formula  space group  system  theory  remark  result
MgAu2F8  P2_1/c  -  TM  -  computed widest gap near the Fermi level 2.251 eV; computed gap between filled and empty levels 2.251 eV
Nb5IrRh4  P4/mmm  (1 0 1) facet, 11.2 Å thick film  r²SCAN  -  work function 4.1 eV
BaLaCuS3  P2_1/m  -  MACE-MPA-0 (machine-learned potential)  -  lowest optical phonon at the zone centre (negative if imaginary) 47.65 cm⁻¹
Ag2GaAl4  R-3m  Cd_Ag, 1-in-8 replacement  HSE06  -  substitution energy 0.5 eV
Pd2Ni  Immm  (0 1 0) facet, 9.2 Å thick film  SOGGA  -  work function 5.0 eV
Zr6AlO  R-3  (11-20) facet, 8.4 Å thick film  HISS  doubtful: it includes the strain energy of another functional's geometry  surface energy 2.2 J/m2
NbCo3  -  (0001) film, about 14 Å thick, with Ir for the outermost Co  HSEsol  -  computed band gap 0.0 eV
Ti2Ru3Sb2  R3m  (11-20) facet, 10.9 Å thick film  r²SCAN  -  ionization potential 4.1 eV
LiSrP  P-6m2  (11-20) facet, 6.4 Å thick film  TASK  -  ionization potential 2.8 eV
SrCaSn  F-43m  (1 1 0) facet, 16.3 Å thick film  HSEsol  -  ionization potential 3.5 eV
SrGe2P2  R-3m  S_P, 1-in-14 replacement  rVV10  -  substitution energy -0.6 eV
YCo2Ge2  Cmme  -  SG4  -  density of states within about 0.4 eV of the Fermi level 0.769 states/eV per atom
Ti2Pd2Sn  R-3m  (0001) facet, 4.7 Å thick film  HSE06  doubtful: it includes the strain energy of another functional's geometry  surface energy 1.8 J/m2
Sr2CuGaO3S  P4/nmm  (1 0 0) facet, 3.8 Å thick film  r²SCAN  -  surface energy 0.9 J/m2
Sr2Cu  Pnma  (0 1 0) facet, 4.3 Å thick film  HSE06  -  density of states within about 0.2 eV of the Fermi level 0.614 states/eV per atom
Ti5CrRh4  P4/mmm  (110) surface, 4.2 Å film  HSE06  doubtful: it includes the strain energy of another functional's geometry  surface energy 2.1 J/m2
Fe2Sc4SiGe3  Cm  -  PBEsol  -  density of states within about 0.4 eV of the Fermi level 0.758 states/eV per atom; spin polarisation near the Fermi level -0.22 %; largest spin moment on one atom 0.266 μB; energy of mixing from FeSc2Si2 and FeSc2Ge2 in the Immm structure 2.854 meV/atom
Ba6Ni5O15  R32  Co substituting for Ni (site 2 of 3), 1 in 5  r²SCAN  -  lattice constant a 9.934 Å; lattice constant c 12.71 Å; mean distance from the doped site to its 6 nearest neighbours 1.909 Å; change in volume per atom -0.138 %
tetratantalum hafnium pentacarbide  I4/m  (0 0 1) facet, 6.7 Å thick film  r²SCAN  doubtful  density of states within about 0.2 eV of the Fermi level 0.277 states/eV per atom
InAl3AsSb3  P1  -  DSH  -  computed widest gap near the Fermi level 1.010 eV; computed gap between filled and empty levels 1.010 eV
Zr5Fe4Co  P4/mmm  (1 1 0) facet, 4.4 Å thick film  r²SCAN  -  magnetic moment 0.5 μB/atom
Ta3NbMoS10  Cm  P substituting for S (site 7 of 10), 1 in 30  r2SCAN+SOC  doubtful: the average over energy may be far from the value at the Fermi level itself, and can even change the other way  density of states within about 0.4 eV of the Fermi level 0.506 states/eV per atom
Ni3Sb  Pm-3n  neutral V_Ni, 32 atoms/cell  HSE06  doubtful: the average over energy may be far from the value at the Fermi level itself, and can even change the other way  density of states within about 0.4 eV of the Fermi level 0.570 states/eV per atom
Au3In3BiSb2  P3m1  -  PET-MAD-S 1.6 (machine-learned potential)  -  lowest optical phonon at the zone centre (negative if imaginary) 16.80 cm⁻¹
Nb2AlC MAX phase  -  -  HSE03+SOC  -  density of states within about 0.4 eV of the Fermi level 0.309 states/eV per atom
YMoN3  P2_1/m  (0 1 0) facet, 7.3 Å thick film  revTPSS  -  electron affinity 2.8 eV
Sc4GaAl2N7  Cm  neutral Sc vacancy (site 1 of 4), 28-atom cell  HSEsol  -  computed widest gap near the Fermi level 1.433 eV; computed gap between filled and empty levels 0.000 eV
CaMg3C4O12  R32  S substituting for O (site 2 of 3), 1 in 24  SCAN+rVV10  doubtful: it includes the strain energy of another functional's geometry  substitution energy 4.5 eV
MgCu2Zn4  R-3m  (0001) facet, 18.5 Å thick film  r2SCAN+D3(BJ)-ATM  -  work function 3.8 eV
Pd6Zn2B  Fm-3m  (1 1 1) facet, 9.1 Å thick film  HSE06  -  work function 4.6 eV
YTiNO2  I2_12_12_1  neutral V_Ti, 40 atoms/cell  LDA  -  net spin moment of the cell 1.999 μB; largest spin moment on one atom 0.415 μB
CsNa2I3  C2/m  -  r²SCAN  -  density 3.806 g/cm³; mean distance to the nearest neighbour 3.364 Å; mean distance from Na to its 6 nearest neighbours 3.285 Å